First-principles data

We ran DFT (r2SCAN) on Ag25Bi3O18 (space group P-3) and found that its incompressibility is 86 GPa.
We ran DFT (r2SCAN) on Ir3Nb (space group P6_3/mmc) and found that its incompressibility is 338 GPa.
When GaFe15Ge4 (space group P4/mmm) is calculated with DFT (r2SCAN), the incompressibility is 164 GPa.
We ran r2SCAN+rVV10 on TiF4 (space group Pnma) and found that its incompressibility is 32 GPa.
We ran DFT (r2SCAN) on Zn3RuY2 (space group R-3m) and found that its incompressibility is 101 GPa.
We ran DFT (r2SCAN) on TaNiGa (space group F-43m) and found that its incompressibility is 183 GPa.
When C14H10ClN3S2 (space group P2_1) is calculated with r2SCAN+rVV10, the incompressibility is 14 GPa.
We ran r2SCAN+rVV10 on Na2MgSe2 (space group Ibam) and found that its incompressibility is 29 GPa.
We ran DFT (r2SCAN) on Na7O2I3 (space group I4/mmm) and found that its incompressibility is 27 GPa.
When TiNdGe (space group P4/nmm) is calculated with DFT (r2SCAN), the incompressibility is 79 GPa.
When Y3PtAl5 (space group P-62m) is calculated with DFT (r2SCAN), the incompressibility is 92 GPa.
We ran DFT (r2SCAN) on La4Pd12Ge (space group Im-3m) and found that its incompressibility is 123 GPa.
We ran DFT (r2SCAN) on Pt5FeSb (space group P4/mmm) and found that its incompressibility is 202 GPa.
When La2MgSi2 (space group P4/mbm) is calculated with DFT (r2SCAN), the incompressibility is 65 GPa.
When Ni6Sc2C (space group P4/mmm) is calculated with DFT (r2SCAN), the incompressibility is 175 GPa.
We ran DFT (r2SCAN) on CoHfYAs2 (space group P6_3mc) and found that its incompressibility is 121 GPa.
When Al4GaRhY (space group P4/mmm) is calculated with DFT (r2SCAN), the incompressibility is 101 GPa.
We ran r2SCAN+U on SrCrF4 (space group I4/mcm) and found that its incompressibility is 72 GPa.
We ran r2SCAN+rVV10 on C2H6N4O4PRb (space group Fdd2) and found that its incompressibility is 31 GPa.
We ran DFT (r2SCAN) on Y2MgS3 (space group P-3m1) and found that its incompressibility is 88 GPa.
We ran DFT (r2SCAN) on In3Pt2NiSc3 (space group P-62m) and found that its incompressibility is 117 GPa.
When HfSiS (space group P4/nmm) is calculated with DFT (r2SCAN), the incompressibility is 140 GPa.
We ran r2SCAN+rVV10 on GaBrCl (space group C2/m) and found that its incompressibility is 15 GPa.
We ran DFT (r2SCAN) on CrTi2Ge2 (space group P4/mbm) and found that its incompressibility is 121 GPa.
When Rh4Cr3V (space group I4/mmm) is calculated with DFT (r2SCAN), the incompressibility is 192 GPa.
We ran r2SCAN+rVV10 on Sr2SiTe2S2 (space group P2_1/m) and found that its incompressibility is 37 GPa.
We ran DFT (r2SCAN) on BaAgGa2Ge (space group Imm2) and found that its incompressibility is 56 GPa.
When Al4GaCu3La2 (space group P-4m2) is calculated with DFT (r2SCAN), the incompressibility is 88 GPa.
We ran r2SCAN+U on Ti4Cr2O11 (space group P-1) and found that its incompressibility is 202 GPa.
We ran r2SCAN+rVV10 on CuC4N10H10Cl2 (space group P-1) and found that its incompressibility is 21 GPa.
When SeF4 (space group P2_12_12_1) is calculated with r2SCAN+rVV10, the incompressibility is 13 GPa.
We ran DFT (r2SCAN) on PdIrLa2As2O2 (space group P-4m2) and found that its incompressibility is 94 GPa.